Relaxed structures from a DFT study of N2 adsorbed on Mo(110) precovered with 4.5 N(CH3)2 per nm²

They can include metastable forms and reference structures, such as a clean host or a free molecule. Learned potentials proposed many of the starting structures, and made any amorphous part.

A slab (C10H30Mo64N7), relaxed in rev-vdW-DF2 with the first 32 atoms held:
111
Lattice="10.9074 0 0 -3.6358 10.2836 0 0 0 22.5" pbc="T T F"
Mo 0 0 6
Mo 2.727 0 6
Mo 5.454 0 6
Mo 8.181 0 6
Mo -0.909 2.571 6
Mo 1.818 2.571 6
Mo 4.545 2.571 6
Mo 7.272 2.571 6
Mo -1.818 5.142 6
Mo 0.909 5.142 6
Mo 3.636 5.142 6
Mo 6.363 5.142 6
Mo -2.727 7.713 6
Mo 0 7.713 6
Mo 2.727 7.713 6
Mo 5.454 7.713 6
Mo 0.909 1.285 8.226
Mo 3.636 1.285 8.226
Mo 6.363 1.285 8.226
Mo 9.089 1.285 8.226
Mo 0 3.856 8.226
Mo 2.727 3.856 8.226
Mo 5.454 3.856 8.226
Mo 8.181 3.856 8.226
Mo -0.909 6.427 8.226
Mo 1.818 6.427 8.226
Mo 4.545 6.427 8.226
Mo 7.272 6.427 8.226
Mo -1.818 8.998 8.226
Mo 0.909 8.998 8.226
Mo 3.636 8.998 8.226
Mo 6.363 8.998 8.226
Mo -0.913 2.587 10.433
Mo 6.387 5.148 10.432
Mo 2.71 7.731 10.438
Mo 5.457 7.694 10.427
Mo 5.45 0.001 10.469
Mo 8.192 0 10.484
Mo 1.825 2.556 10.451
Mo 4.546 2.563 10.466
Mo 7.287 2.551 10.505
Mo 0.926 5.144 10.456
Mo 3.616 5.137 10.481
Mo 9.065 5.152 10.453
Mo -0.017 7.732 10.481
Mo 8.152 7.738 10.472
Mo -3.627 10.261 10.498
Mo -0.904 10.254 10.462
Mo 0.884 1.314 12.523
Mo -0.044 3.838 12.526
Mo -0.927 6.439 12.524
Mo 4.572 6.461 12.518
Mo 3.648 8.96 12.546
Mo 3.652 1.314 12.566
Mo 5.464 3.85 12.567
Mo 9.032 1.268 12.711
Mo 2.751 3.93 12.73
Mo 8.204 3.902 12.681
Mo 1.728 6.392 12.691
Mo 7.233 6.388 12.682
Mo 0.919 8.954 12.671
Mo 6.474 9.004 12.69
Mo 6.462 1.213 12.801
Mo -1.759 9.011 12.899
N 5.076 2.219 13.884
N 4.017 2.954 14.163
N 7.805 0.874 14.529
N 7.693 5.146 14.495
N 2.199 5.213 14.477
N -0.174 9.052 14.547
N -3.274 9.412 14.511
H 0.846 1.269 14.612
H 4.308 8.982 14.571
H 0.398 4.088 14.803
H -1.172 5.632 14.79
H 4.037 6.268 14.795
H 3.054 0.845 14.879
H 5.649 4.622 14.85
H 0.276 7.008 14.886
H 7.8 2.883 15.117
H 7.519 7.42 15.146
C 0.3 0.449 15.152
C 4.069 9.871 15.218
H 10.175 0.797 15.315
C 1.248 4.53 15.361
C 6.542 4.962 15.394
C 8.851 5.334 15.375
C 3.256 5.717 15.359
C 0.18 7.949 15.45
C -0.162 10.25 15.396
C 7.713 1.895 15.578
C 7.502 8.42 15.586
H 4.501 0.22 15.721
H 3.074 9.731 15.68
H 1.755 3.703 15.896
H 9.113 4.395 15.902
H 3.747 4.889 15.904
H 6.272 5.912 15.895
H 1.155 8.146 15.938
H 4.83 9.793 16.023
H 0.818 0.434 16.131
H 6.749 1.828 16.119
H 0.82 5.22 16.119
H 8.66 6.102 16.147
H 2.837 6.431 16.096
H 6.549 8.547 16.137
H 6.758 4.224 16.189
H 8.53 1.775 16.318
H -0.574 7.819 16.251
H -2.584 8.516 16.322
H -0.772 10.088 16.306

A slab (C10H30Mo64N7), relaxed in rev-vdW-DF2 with the first 32 atoms held:
111
Lattice="10.9074 0 0 -3.6358 10.2836 0 0 0 22.5" pbc="T T F"
Mo 0 0 6
Mo 2.727 0 6
Mo 5.454 0 6
Mo 8.181 0 6
Mo -0.909 2.571 6
Mo 1.818 2.571 6
Mo 4.545 2.571 6
Mo 7.272 2.571 6
Mo -1.818 5.142 6
Mo 0.909 5.142 6
Mo 3.636 5.142 6
Mo 6.363 5.142 6
Mo -2.727 7.713 6
Mo 0 7.713 6
Mo 2.727 7.713 6
Mo 5.454 7.713 6
Mo 0.909 1.285 8.226
Mo 3.636 1.285 8.226
Mo 6.363 1.285 8.226
Mo 9.089 1.285 8.226
Mo 0 3.856 8.226
Mo 2.727 3.856 8.226
Mo 5.454 3.856 8.226
Mo 8.181 3.856 8.226
Mo -0.909 6.427 8.226
Mo 1.818 6.427 8.226
Mo 4.545 6.427 8.226
Mo 7.272 6.427 8.226
Mo -1.818 8.998 8.226
Mo 0.909 8.998 8.226
Mo 3.636 8.998 8.226
Mo 6.363 8.998 8.226
Mo 5.442 0.027 10.432
Mo 8.175 0.018 10.45
Mo -0.881 2.562 10.445
Mo 6.354 5.163 10.434
Mo 9.083 5.157 10.437
Mo -2.718 7.703 10.428
Mo 1.83 2.56 10.473
Mo 4.544 2.568 10.468
Mo 7.283 2.568 10.48
Mo 0.931 5.143 10.505
Mo 3.594 5.158 10.537
Mo 0.011 7.715 10.499
Mo 2.714 7.723 10.475
Mo 5.45 7.694 10.454
Mo -3.623 10.28 10.458
Mo -0.913 10.261 10.453
Mo 8.194 3.882 12.519
Mo 3.597 8.978 12.539
Mo 6.34 8.988 12.509
Mo 3.691 1.263 12.562
Mo -0.003 3.819 12.553
Mo 5.452 3.87 12.573
Mo -1.01 6.475 12.552
Mo 9.136 1.216 12.675
Mo 0.884 1.273 12.669
Mo 6.485 1.325 12.74
Mo 7.237 6.373 12.656
Mo 4.542 6.49 12.702
Mo 0.865 8.921 12.667
Mo -1.844 9.091 12.697
Mo 2.639 3.896 12.806
Mo 1.802 6.416 12.937
N 4.054 2.918 13.881
N 5.123 2.184 14.112
N 1.495 0.199 14.505
N 7.957 1.407 14.474
N 5.988 6.46 14.457
N 0.936 7.75 14.525
H -0.144 4.265 14.643
N 1.934 4.914 14.588
H -0.861 6.495 14.615
H 3.626 0.364 14.729
H 8.196 3.552 14.666
H 5.925 8.578 14.677
H 6.017 4.375 14.927
H 4.117 9.644 14.934
H 10.34 0.084 14.968
C -0.347 7.364 15.123
H 3.784 5.7 15.215
H -1.082 8.187 15.191
C 2.69 0.501 15.305
C 8.048 2.628 15.27
C 0.785 4.314 15.269
C 6.052 7.66 15.283
H 2.857 8.206 15.262
C 7.776 0.332 15.447
C 6.209 5.349 15.395
C 0.394 0.217 15.478
H 1.022 3.298 15.633
C 2.952 5.121 15.63
C 1.815 8.229 15.603
H 2.67 1.533 15.704
H 7.254 5.351 15.765
H 7.017 7.722 15.822
H 7.129 2.782 15.867
H 1.561 9.261 15.907
H 6.827 0.471 15.998
H 0.36 1.189 16.009
H 8.916 2.579 15.957
H 3.337 4.154 16.005
H 5.232 7.683 16.034
H 0.471 4.921 16.142
H -0.202 6.965 16.147
H 8.6 0.307 16.191
H -3.112 9.712 16.247
H -0.872 10.091 16.167
H 5.548 5.439 16.28
H 2.526 5.674 16.486
H 1.733 7.588 16.499

A slab (C10H30Mo64N7), relaxed in rev-vdW-DF2 with the first 32 atoms held:
111
Lattice="10.9074 0 0 -3.6358 10.2836 0 0 0 22.5" pbc="T T F"
Mo 0 0 6
Mo 2.727 0 6
Mo 5.454 0 6
Mo 8.181 0 6
Mo -0.909 2.571 6
Mo 1.818 2.571 6
Mo 4.545 2.571 6
Mo 7.272 2.571 6
Mo -1.818 5.142 6
Mo 0.909 5.142 6
Mo 3.636 5.142 6
Mo 6.363 5.142 6
Mo -2.727 7.713 6
Mo 0 7.713 6
Mo 2.727 7.713 6
Mo 5.454 7.713 6
Mo 0.909 1.285 8.226
Mo 3.636 1.285 8.226
Mo 6.363 1.285 8.226
Mo 9.089 1.285 8.226
Mo 0 3.856 8.226
Mo 2.727 3.856 8.226
Mo 5.454 3.856 8.226
Mo 8.181 3.856 8.226
Mo -0.909 6.427 8.226
Mo 1.818 6.427 8.226
Mo 4.545 6.427 8.226
Mo 7.272 6.427 8.226
Mo -1.818 8.998 8.226
Mo 0.909 8.998 8.226
Mo 3.636 8.998 8.226
Mo 6.363 8.998 8.226
Mo 0.93 5.129 10.448
Mo 3.648 5.141 10.437
Mo 6.395 5.136 10.45
Mo 2.706 7.731 10.441
Mo 1.836 10.272 10.436
Mo 1.788 2.598 10.47
Mo 4.545 2.584 10.465
Mo 7.269 2.585 10.464
Mo 9.971 2.598 10.481
Mo -1.778 5.11 10.471
Mo -0.036 7.739 10.472
Mo 5.437 7.73 10.475
Mo 8.147 7.75 10.495
Mo -3.595 10.242 10.485
Mo -0.886 10.273 10.456
Mo 4.565 10.256 10.476
Mo 9.171 1.213 12.527
Mo 0.916 1.253 12.537
Mo 3.607 1.295 12.51
Mo -0.926 6.407 12.536
Mo 1.796 6.436 12.518
Mo 4.548 6.386 12.541
Mo 7.287 6.402 12.53
Mo 5.338 3.896 12.626
Mo 6.408 1.283 12.653
Mo 2.671 3.829 12.673
Mo 0.918 8.962 12.666
Mo 3.568 9.056 12.661
Mo 8.197 3.848 12.836
Mo 0.023 3.872 12.904
Mo -1.811 8.984 12.927
Mo 6.291 8.997 12.946
N 6.749 3.082 13.98
N 5.666 2.488 14.34
N 1.61 4.063 14.529
N 4.597 8.805 14.533
N -0.164 9.235 14.514
H 3.419 1.121 14.603
N 9.495 3.677 14.562
H 1.724 6.225 14.646
N 7.683 8.798 14.607
H 9.538 1.55 14.737
H 4.841 6.652 14.706
H 7.432 6.664 14.793
H 7.735 0.53 15.027
H -1.406 5.733 15.025
H 0.498 0.565 15.091
H 1.583 2.032 15.102
H -0.124 7.214 15.132
C 3.71 0.226 15.199
C 1.83 5.304 15.265
C 4.433 7.54 15.254
C 9.382 2.457 15.356
C 7.651 7.566 15.402
H 4.769 0.348 15.484
C 1.825 3.01 15.529
C -1.563 4.769 15.525
H 3.371 7.37 15.486
C 0.086 8.21 15.535
C 4.151 9.827 15.497
C -3.216 9.881 15.596
H 2.845 5.315 15.703
H 8.386 2.399 15.835
H 2.881 2.995 15.867
H -2.3 7.392 15.916
H 1.143 8.231 15.869
H 3.137 9.583 15.869
H 8.328 4.769 15.968
H 3.092 0.319 16.114
H 1.099 5.432 16.089
H -0.759 2.415 16.152
H 4.981 7.542 16.216
H 6.87 7.626 16.178
H 6.767 9.879 16.2
H -2.367 9.769 16.295
H 1.192 3.181 16.423
H -0.834 4.666 16.352
H -0.539 8.385 16.434
H 4.818 9.877 16.382

A slab (C10H30Mo64N7), relaxed in rev-vdW-DF2 with the first 32 atoms held:
111
Lattice="10.9074 0 0 -3.6358 10.2836 0 0 0 22.5" pbc="T T F"
Mo 0 0 6
Mo 2.727 0 6
Mo 5.454 0 6
Mo 8.181 0 6
Mo -0.909 2.571 6
Mo 1.818 2.571 6
Mo 4.545 2.571 6
Mo 7.272 2.571 6
Mo -1.818 5.142 6
Mo 0.909 5.142 6
Mo 3.636 5.142 6
Mo 6.363 5.142 6
Mo -2.727 7.713 6
Mo 0 7.713 6
Mo 2.727 7.713 6
Mo 5.454 7.713 6
Mo 0.909 1.285 8.226
Mo 3.636 1.285 8.226
Mo 6.363 1.285 8.226
Mo 9.089 1.285 8.226
Mo 0 3.856 8.226
Mo 2.727 3.856 8.226
Mo 5.454 3.856 8.226
Mo 8.181 3.856 8.226
Mo -0.909 6.427 8.226
Mo 1.818 6.427 8.226
Mo 4.545 6.427 8.226
Mo 7.272 6.427 8.226
Mo -1.818 8.998 8.226
Mo 0.909 8.998 8.226
Mo 3.636 8.998 8.226
Mo 6.363 8.998 8.226
Mo 5.434 -0.001 10.447
Mo -0.89 2.554 10.446
Mo 6.34 5.184 10.439
Mo 9.074 5.154 10.434
Mo -2.71 7.702 10.441
Mo -0.932 10.268 10.439
Mo 0.011 0.004 10.46
Mo 8.169 0.006 10.465
Mo 1.822 2.568 10.47
Mo 4.553 2.559 10.462
Mo 7.262 2.56 10.486
Mo 0.886 5.15 10.468
Mo 3.607 5.175 10.53
Mo 0.005 7.689 10.493
Mo 2.76 7.669 10.497
Mo 5.467 7.695 10.457
Mo 8.193 3.882 12.499
Mo 0.932 8.99 12.532
Mo 6.341 8.977 12.512
Mo 3.686 1.279 12.558
Mo 0.008 3.829 12.565
Mo 2.623 3.886 12.634
Mo 5.436 3.937 12.595
Mo 3.622 8.98 12.555
Mo 9.138 1.235 12.676
Mo 0.886 1.283 12.676
Mo 7.275 6.364 12.653
Mo -0.967 6.498 12.662
Mo -1.793 9.084 12.683
Mo 6.499 1.291 12.774
Mo 1.758 6.373 12.962
Mo 4.534 6.477 12.962
N 3.96 2.98 13.907
N 5.076 2.264 13.959
N 1.536 0.219 14.495
N 7.951 1.46 14.482
N 0.084 6.27 14.533
N 6.177 6.538 14.519
H 8 3.615 14.609
H 3.673 0.331 14.704
H 0.104 4.104 14.727
N 3.122 6.53 14.659
H 6.184 8.669 14.669
H 2.732 8.626 14.778
H 10.377 0.244 14.977
H 4.436 9.719 15.015
H 6.007 4.499 15.101
H 0.139 8.325 15.066
C 7.978 2.7 15.242
C 2.744 0.496 15.287
H 3.388 4.493 15.286
C -0.2 5.034 15.271
C 6.458 7.766 15.253
C 2.988 7.77 15.431
C 0.442 0.351 15.471
C 7.884 0.401 15.49
H -1.273 4.963 15.521
C 6.377 5.457 15.49
C -0.207 7.365 15.473
H 7.526 7.836 15.524
H 2.748 1.53 15.68
H 7.449 5.349 15.744
C 3.165 5.48 15.696
H -1.296 7.449 15.66
H 0.469 1.355 15.941
H 8.876 2.742 15.889
H 7.076 2.798 15.876
H 6.891 0.385 15.981
H 3.91 7.986 15.994
H -0.833 10.084 16.148
H 0.368 4.983 16.221
H 2.197 5.437 16.221
H 2.174 7.69 16.171
H 5.863 7.838 16.188
H 8.648 0.552 16.281
H -3.104 9.888 16.287
H 5.846 5.673 16.435
H 3.921 5.729 16.46
H 0.281 7.191 16.453

A slab (C10H30Mo64N5), relaxed in rev-vdW-DF2 with the first 32 atoms held:
109
Lattice="10.9074 0 0 -3.6358 10.2836 0 0 0 22.5" pbc="T T F"
Mo 0 0 6
Mo 2.727 0 6
Mo 5.454 0 6
Mo 8.181 0 6
Mo -0.909 2.571 6
Mo 1.818 2.571 6
Mo 4.545 2.571 6
Mo 7.272 2.571 6
Mo -1.818 5.142 6
Mo 0.909 5.142 6
Mo 3.636 5.142 6
Mo 6.363 5.142 6
Mo -2.727 7.713 6
Mo 0 7.713 6
Mo 2.727 7.713 6
Mo 5.454 7.713 6
Mo 0.909 1.285 8.226
Mo 3.636 1.285 8.226
Mo 6.363 1.285 8.226
Mo 9.089 1.285 8.226
Mo 0 3.856 8.226
Mo 2.727 3.856 8.226
Mo 5.454 3.856 8.226
Mo 8.181 3.856 8.226
Mo -0.909 6.427 8.226
Mo 1.818 6.427 8.226
Mo 4.545 6.427 8.226
Mo 7.272 6.427 8.226
Mo -1.818 8.998 8.226
Mo 0.909 8.998 8.226
Mo 3.636 8.998 8.226
Mo 6.363 8.998 8.226
Mo -0.911 2.586 10.435
Mo 1.821 2.56 10.445
Mo 2.71 7.726 10.441
Mo 5.453 7.692 10.43
Mo 8.193 0.001 10.483
Mo 7.293 2.547 10.475
Mo 4.551 2.567 10.467
Mo 0.923 5.145 10.459
Mo 3.612 5.138 10.466
Mo 6.377 5.128 10.454
Mo 9.066 5.155 10.458
Mo -0.018 7.734 10.491
Mo 8.149 7.739 10.463
Mo -3.628 10.263 10.498
Mo -0.886 10.274 10.492
Mo 1.819 10.279 10.455
Mo 0.895 1.311 12.529
Mo -0.042 3.833 12.522
Mo 4.577 6.445 12.518
Mo -0.93 6.453 12.535
Mo 3.626 8.967 12.537
Mo 3.66 1.332 12.579
Mo 5.449 3.836 12.559
Mo 6.381 1.288 12.687
Mo 9.005 1.283 12.697
Mo 2.788 3.899 12.678
Mo 8.191 3.893 12.674
Mo 1.733 6.371 12.681
Mo 7.244 6.401 12.68
Mo 0.928 8.959 12.677
Mo 6.473 9.003 12.684
Mo -1.768 9.019 12.908
N 7.675 0.891 14.461
N 2.219 5.098 14.452
N 7.662 5.118 14.479
H 4.255 8.987 14.517
N -0.167 9.159 14.536
N -3.304 9.399 14.519
H 0.824 1.25 14.629
H 3.207 1.017 14.72
H 0.38 4.009 14.751
H 5.648 4.42 14.788
H -1.222 5.641 14.83
H 4.03 6.177 14.817
H 0.164 7.117 14.991
H 7.708 2.887 15.091
H 7.466 7.404 15.149
C 3.965 9.88 15.143
C 0.267 0.434 15.164
C 3.546 0.124 15.3
H 10.14 0.79 15.318
C 1.214 4.473 15.32
C 6.484 4.907 15.335
C 8.796 5.315 15.393
C 3.23 5.645 15.366
C 7.583 1.895 15.528
C 0.126 8.089 15.503
C 7.434 8.406 15.587
H 2.97 9.704 15.592
H 4.572 0.316 15.664
H 6.095 5.862 15.733
H 1.672 3.663 15.924
H 9.064 4.373 15.911
H 3.706 4.849 15.973
H 0.759 5.204 16.019
H 1.112 8.255 15.983
H 4.717 9.824 15.958
H 6.606 1.845 16.052
H 2.77 6.379 16.06
H 6.462 8.531 16.104
H 2.876 0.095 16.184
H 0.768 0.409 16.153
H 6.721 4.26 16.2
H 8.575 6.07 16.17
H 8.377 1.736 16.288
H -0.634 8.051 16.308
H -2.678 8.5 16.353
